1. indium gallium oxide (amorphous, 1 In per 1 Ga), O atom (bonded to 2 In and 1 Ga at 1.87 to 2.12 Å), pristine structure from quench run 2: r2SCAN (remark: such values missed their lab check; a learned potential made the glass) ¹⁷O NMR quadrupolar coupling parameter C_Q 3.89 MHz, electric field gradient asymmetry parameter 0.21
2. gaseous CFCl, name: chlorofluoromethylene: ωB97M-V//ωB97X-D3(BJ) weight of C-centered 2p orbitals in the vertical-ionization hole orbital 33 %, weight of C-centered 2s orbitals in the vertical-ionization hole orbital 29 %, weight of Cl-centered 3p orbitals in the vertical-ionization hole orbital 24 %, weight of F-centered 2p orbitals in the vertical-ionization hole orbital 10 %, rms radius of the hole orbital for vertical ionization 1.4 Å
3. α-cristobalite SiO<sub>2</sub>(101) surface with 4.9 single silanol groups per nm², band of the symmetric C-H stretch of CH3 bonded to N (2 modes per cell) at the reacting site after the step O-H* + SiMe2(NMe2)2 → O-SiMe2(NMe2)* + HNMe2, supercell cross-section 1.6 nm²: r2SCAN+rVV10 (remark: not checked against measurements; the product may have lower forms) surface-normal component of the infrared intensity per cell 33 km/mol
4. CH3CH2CH2CH3 adsorbed on Si-terminated ZrSi2(021) (axes c < a < b): r2SCAN+rVV10//rev-vdW-DF2 (remark: the same calculation in rev-vdW-DF2 missed its lab check) energy of adsorption (negative = exothermic) -0.36 eV, formation energy (reference species: CH<sub>4</sub>(g), H<sub>2</sub>(g)) 1.85 eV
5. SrO/BaO superlattice (rock salt, (110) orientation), 3 and 1 cation planes in turn, stress-free, space group Pmmm: HSE06 on r2SCAN+rVV10 geometries (remark: not checked against measurements) calculated energy gap 4.0 eV
6. amorphous Ta2O5 with 4.7 OH per nm², reaction O-H* + Hf(NMe2)4 → O-Hf(NMe2)3* + HNMe2 (Hf(NMe2)4 = tetrakis(dimethylamido)hafnium) at a full inhibitor layer of trimethoxy(propyl)silane (bound by Si(nPr)(OMe)3 + H* → SiC5H13O2* + CH4O; 1.6 per nm²), less one molecule per cell,, 1.27 nm² cell: ωB97M-V//r2SCAN+rVV10 (remark: not checked against measurements; one patch of a glass that a learned potential made; the slab has a lower form) energy of the adsorbed products relative to the separated reactants -2.92 eV, reaction energy to the fully separated products, referenced to the separated reactants -1.84 eV
7. gallium zinc oxide (amorphous, 1 Ga per 1 Zn), Ga atom (bonded to 4 O; 3.21 Å from the defect) at an O vacancy holding one H (charge +1; as H on metal; the missing O was bonded to 1 Ga and 3 Zn; nearest metals Zn at 1.7 Å, Zn at 1.8 Å, Zn at 2.6 Å, Ga at 3.2 Å and Ga at 3.2 Å): r2SCAN (remark: not checked against measurements; a learned potential made the glass; includes a lasting rearrangement of the glass; without the cell's charged background, about 0.2 eV higher per unit of positive charge; with the core hole its sign may differ) initial-state ΔBE(Ga 1s) vs. the Ga mean in the defect-free film 0.56 eV, initial-state ΔBE(Ga 1s) vs. the same atom without the defect 0.77 eV
8. bare Ru(0001) versus amorphous Ta2O5 with 4.7 OH per nm², initial uptake of bis(ethylcyclopentadienyl)ruthenium after the inhibitor 3-hexyne (100 Pa; a layer with a one-molecule gap in each cell wherever it stays), precursor at 10 Pa: transition-state theory on rev-vdW-DF2//r2SCAN+rVV10 (no better than guessing on published processes) (remark: this method missed its lab check on sticking probabilities; first steps on ideal surfaces, not a film's selectivity; one patch of a glass that a learned potential made; the slab has a lower form; this approach missed its lab check on selectivity; uptake on Ru(0001) is rough) log10 of the uptake rate ratio of Ru(0001) to Ta<sub>2</sub>O<sub>5</sub> at 150 °C 3.8, log10 of the uptake rate ratio of Ru(0001) to Ta<sub>2</sub>O<sub>5</sub> at 250 °C 2.9, log10 of the uptake rate ratio of Ru(0001) to Ta<sub>2</sub>O<sub>5</sub> at 350 °C 2.6
9. a-Al<sub>2</sub>O<sub>3</sub> (7.2 OH/nm²), reaction O-H* + MoO2Cl2 → O-MoO2Cl* + HCl at a full inhibitor layer of bis(dimethylamino)dimethylsilane (bound by SiMe2(NMe2)2 + H* → SiC4H12N* + C2H7N; 1.8 per nm²), less one molecule per cell,, cell footprint 1.11 nm², gas pressure set to 10 Pa: transition-state theory on r2SCAN+rVV10 (remark: not checked against measurements; one patch of a glass that a learned potential made; the slab has a lower form; with estimated vibrations) log10 k in s⁻¹ for the product desorption step at 400 °C 12.2, lg of the reactive collision probability at the surface at 400 °C -0.1
10. heavily Mg-doped GaN (P6₃mc) at a doping level of 6.1×10²⁰ cm⁻³ (1.39% of Ga replaced), neutral dopants in a periodic supercell, undoped r2SCAN lattice parameters, without SOC: r2SCAN (remark: not checked against measurements) calculated host bandgap before doping 2.326 eV
11. Si, Co at a substitutional site, charge 0, spin 1/2, about C3v symmetry, nucleus: Si with 1 Co at 2.33 Å and 3 Si at 2.34 to 2.38 Å, 2.33 Å from the atom with the most spin, mean of 3 alike: r2SCAN on HSE06 geometries (remark: not fully relaxed; may be spin-contaminated; the isotropic part lacks core polarization) Si-29 contact hyperfine constant 51.2 MHz, anisotropic ²⁹Si hyperfine constant b (A∥ = a + 2b) 8.61 MHz
12. iridium oxide IrO<sub>2</sub> (space group P4<sub>2</sub>/mnm, tetragonal), vacancy-mediated migration of Cu, on the Ir sublattice, in a pair with one Ir vacancy: PBEsol on r2SCAN geometries (remark: not checked against measurements; a structure wasn't relaxed in its final electronic state) solute–vacancy binding enthalpy at 0 K (positive when the pair is bound) 0.06 eV
13. amorphous InGaZnO4, O atom (neighbours In at 2.05 Å (which has 5 O), In at 2.06 Å (5 O), In at 2.19 Å (6 O)), defect-free, quenched sample 4, 1 eV broadening, energy scale calibrated to ZnO's measured peak: LAK with a full core hole on r2SCAN geometries (remark: not checked against measurements; a learned potential made the glass) absolute height of the 1st of 4 peaks in the oxygen K-edge absorption spectrum 0.89 Mb, O K-edge XAS intensity at the top of peak 2 of 4 (as a cross section) 0.74 Mb, σ<sub>abs</sub> at the 3rd of 4 O K-edge peaks 0.58 Mb, O K-edge XAS peak cross-section (peak 4 of 4) 0.40 Mb
14. dissociative ionization of gaseous LaCl<sub>3</sub>(AsH<sub>3</sub>) to LaCl<sub>3</sub>⁺ + AsH<sub>3</sub> + 2e⁻ by electron impact: r2SCAN-D4//ωB97X-D3(BJ) (remark: not checked against measurements) 0 K thermochemical threshold energy 10.41 eV
15. amorphous InGaZnO_x (In/Ga/Zn molar ratio 3/1/2), O atom (bonded to 2 In and 1 Zn; to 2 In and 2 Zn without the defect; 2.79 Å from the defect) at an O vacancy holding one H (charge -1; as H on metal; the missing O was bonded to 2 In and 2 Zn; nearest metals In at 1.3 Å, In at 1.7 Å, In at 2.8 Å, Zn at 3.8 Å and Ga at 3.8 Å): LAK on r2SCAN geometries (remark: such values missed their lab check; a learned potential made the glass; metals trap two of the electrons, and in HSE06 such forms are almost never as stable as charge +1) ¹⁷O NMR quadrupolar coupling parameter C_Q 4.78 MHz
16. Cu(100) + 3.9 I/nm² (adsorbed on the bare surface), removal of one surface atom as CuI(g), 1.01 nm^2 surface supercell: RPBE//r2SCAN+rVV10 (remark: not checked against measurements; an upper bound) lowest removal energy found among the sites, with any ligands supplied by the surface 2.97 eV
17. cyclo[C(CHC)CH(O)CHCHCHCH]_ad + O_ad → cyclo[C(CHC)CH(O)CCHCHCH]_ad + OH_ad on the (10-15) surface of Ru: harmonic transition-state theory on RPBE//rev-vdW-DF2 lg(k<sub>f</sub>/s⁻¹) at 200 °C, site-normalised, unit coverages -9.8, lg(k<sub>f</sub>/s⁻¹) at 300 °C, site-normalised, unit coverages -5.9, lg(k<sub>f</sub>/s⁻¹) at 400 °C, site-normalised, unit coverages -3.1, log10 of the reverse rate constant in s⁻¹ at 300 °C, per site at unit coverages 3.9
18. AlH2Cp adsorbed on Al-terminated γ-TiAl(110): rev-vdW-DF2 (remark: this method missed its lab check; a bond is so stretched that an adsorbate may be little more than its pieces; some starts fell apart, so it may be short-lived) formation energy (against AlH2Cp(g)) -2.26 eV, formation energy, ΔE<sub>form</sub>, using solid Al, CH<sub>4</sub> gas and H<sub>2</sub> gas as references 4.33 eV
19. SiH<sub>3</sub> adsorbed on Ir(111) already carrying 7.8 Si adatoms per square nanometre, cell cross-section 1.03 nm^2: rev-vdW-DF2 (remark: this method missed its lab check on clean surfaces) formation energy (reference species: SiH<sub>4</sub>(g), H<sub>2</sub>(g)) -0.76 eV
20. the asymmetric 22.6° grain boundary (13 -11 3)/(7 13 -9) (Σ13) in bcc Mo: LAK + Landauer transport (remark: the same calculation in r2SCAN missed its lab check) specific resistance 0.949 fΩ m², mean reflection coefficient for electrons arriving from the (13 -11 3) grain 51.5 %, mean reflection coefficient for electrons arriving from the (7 13 -9) grain 52.5 %, area-normalised Landauer conductance, G/A 0.5479 ×10¹⁵ S/m²
21. Pca2_1 HfO<sub>2</sub> (111) slab in vacuum (5 cation layers), P ∥ c, 4 × (O → NH) per face, 45 Å² cell: r2SCAN+rVV10 (remark: not checked against measurements; sensitive to the arrangement of H; the k-mesh can miss a band edge) ionization potential (IP) on the positive-polarization side 3.03 eV, IE of the P⁻ face 4.65 eV, electron affinity E<sub>vac</sub> − E<sub>C</sub> on the side with positive bound polarization charge 1.03 eV, EA of the negatively polarized surface 2.65 eV, calculated energy gap (counting any surface states) 2.0 eV
22. gaseous ZrCl(OMe)3, name: chlorotrimethoxozirconium: ωB97X-D3(BJ) zero-point energy E<sub>ZP</sub> 3.436 eV
23. amorphous InGaZnO_x (In/Ga/Zn molar ratio 1/3/2), O atom (neighbours Ga at 1.83 Å (which has 4 O), Zn at 1.94 Å (4 O), Ga at 2.07 Å (5 O), In at 2.43 Å (6 O)), quenched structure 4, no defects, broadening of 1 eV, energy axis shifted so the ZnO peak matches experiment: r2SCAN with a full core hole (remark: such values missed their lab check; a learned potential made the glass) X-ray absorption onset E<sub>onset</sub> at the O K edge (0.25 Mb criterion) 532.56 eV, centroid energy of the O K-edge absorption spectrum between 528 and 548 eV 538.59 eV, O K-edge XAS peak position (1st of 4 peaks) 534.7 eV, O K-edge absorption peak energy (2nd of 4 peaks) 536.3 eV, E<sub>peak</sub> (O K-edge absorption, peak 3 of 4) 542.7 eV, energy of the 4th of 4 peaks in the oxygen K-edge X-ray absorption spectrum 545.2 eV
24. O vacancy in the vicinity of the a-InGaZn<sub>4</sub>O<sub>7</sub>/a-Al<sub>2</sub>O<sub>3</sub> interface, d = 4.1 Å from interface 1 into a-Al<sub>2</sub>O<sub>3</sub>, local coordination 3 × Al, E<sub>F</sub> = E<sub>V</sub> (a-InGaZn<sub>4</sub>O<sub>7</sub>), μ ref. O<sub>2</sub> molecule: r2SCAN (remark: one site in one model; not converged with the cell's size; not checked against measurements) E<sub>form</sub>(q = 0) 6.00 eV
25. gaseous GeEt⁻, triplet, anion of: ethylgermanium: r2SCAN-D4//ωB97X-D3(BJ) (remark: the singlet is spin-contaminated, so the true gap is probably about twice this) singlet energy relative to the triplet (without ZPE) 0.19 eV
26. gas-phase dissociation GeMe2Cl2⁻ → GeMe2Cl + Cl⁻: ωB97M-V//ωB97X-D3(BJ) (remark: not checked against measurements) dissociation energy (T = 0 K) 1.34 eV
27. clean Au(111), ordered monolayer of the phosphonic acid C4H11O3P (R-PO(OH)2 → RPO3H* + ½ H2, R = butyl): r2SCAN+rVV10 on rev-vdW-DF2 geometries (remark: not checked against measurements; without the herringbone reconstruction; a small difference, which magnifies errors) energy change per molecule added on taking the packing density from 3.43 to 3.92 per nm² (negative if energy is released) -0.8 eV, energy change per molecule added on taking the packing density from 3.92 to 4.58 per nm² (negative if energy is released) -1.2 eV
28. W (space group Im-3m, cubic), under [110] uniaxial compressive stress: r2SCAN shortest interatomic distance d(W–W) at the highest stress for pairs that were neighbours before straining 2.6 Å, longest W–W bond length at peak stress (bonds as defined in the unstrained crystal) 3.36 Å
29. solid In(C5H10NOS)(Et)2 (C5H10NOS has SMILES CCN(CC)C(=O)[S-]), molecules joined by long bonds, space group P21/c, 4 formula units per primitive cell: r2SCAN-D4//rev-vdW-DF2 (remark: the same calculation in rev-vdW-DF2 missed its lab check on differences between like compounds) energy of sublimation in the static-lattice approximation 122.4 kJ/mol, sublimation enthalpy ΔH<sub>sub</sub> at 298 K 118.1 kJ/mol, change in D4 dispersion energy on sublimation (static, gas minus crystal) 64.9 kJ/mol
30. the aqueous conversion of [Ru(C2H7O7P2)(H2O)5]²⁺ (octahedral, doublet, ligand bound by 1 phosphoryl O, protonated at alcohol O and phosphoryl O ×3) to [Ru(C2H7O7P2)(H2O)4]²⁺ (octahedral, doublet, ligand bound by 2 phosphoryl O, protonated at alcohol O and phosphoryl O ×3), balanced by liquid water; ligand, in any protonation state: 1-hydroxyethane-1,1-diphosphonate: PBE0-D3(BJ)/SMD//B3LYP-D4 with no outer waters (remark: not checked against measurements) standard Gibbs free energy change at 25 °C -2.3 kJ/mol
31. bcc Ta, Fe at a substitutional site: RPBE (remark: the same calculation in PBEsol missed its lab check) defect relaxation volume -8.1 Å^3, rate of change of formation energy with (110) in-plane biaxial tensile strain 93 meV/%, dE_f/dε (uniaxial stress ∥ [100], tensile ε > 0) 23 meV/%
32. I in place of one Rh atom 3.7 Å below the Rh(100) surface: r2SCAN+rVV10 on rescaled rev-vdW-DF2 geometries (remark: the same calculation in rev-vdW-DF2 missed its lab check on pure metals) formation energy of substitutional I on the Rh site relative to HI(g) − 1/2 H<sub>2</sub>(g) and Rh(s) 2.44 eV